Simulation summary

compound, symmetry, system, theory, remark, surface energy [J/m2], experimental value
TiTaAlC, P63mc, "(11-20) surface, 6.1 Å film", PBE, -, 2.67, -
gamma-MoC, P-6m2, "(11-20) surface, 8.8 Å film", revPBE, doubtful: it includes the strain energy of another functional's geometry, 3.17, -
face-centered cubic aluminium(111) surface, -, 6.9 Å thick, rSCAN, -, 0.84, Al (Fm-3m): mean surface energy = 0.98 J/m²
CoCuAl2(110) surface, P4/mmm, 10.2 Å thick, MACE-MPA-0 (machine-learned potential), -, 1.47, -
TiPtSi2(100) surface, Pmn21, 6.0 Å thick, PBEsol, -, 1.34, -
LiBeAs, P4/nmm, "(100) surface, 11.3 Å film", PET-OMat-S (machine-learned potential), -, 0.60, -
NiAgIn(11-20) surface, P3m1, 6.6 Å thick, MACE-MPA-0 (machine-learned potential), -, 0.78, -
PtVSi, P63/mmc, "(10-10) surface, 3.6 Å film", PBEsol, -, 2.08, -
Si2CGe(100) surface, Pmn21, 6.9 Å thick, PBEsol, doubtful: it includes the strain energy of another functional's geometry, 1.31, -
ordered Ga0.5Al0.5N(11-20) surface, R3m, 7.9 Å thick, rSCAN, doubtful: it includes the strain energy of another functional's geometry, 2.23, -
β-LiPb(110) surface, -, 22.7 Å thick, PBE, -, 0.48, -
Cu2S, P43212, "(001) surface, 7.8 Å film", PBEsol, -, 0.63, -
Al2BAs3(11-20) surface, P3m1, 7.7 Å thick, PW91, doubtful: it includes the strain energy of another functional's geometry, 0.58, -
Zn5SeTe4, I-4, "(100) surface, 4.7 Å film", PET-MAD-S 1.6 (machine-learned potential), -, 0.51, -
CuAl3(111) surface, Pm-3m, 6.7 Å thick, r2SCAN+rVV10, doubtful: it includes the strain energy of another functional's geometry, 0.98, -
digold trioxide (Au2O3), Fdd2, "(010)-oriented surface, 13.0 Å thick", PBE, -, 1.08, -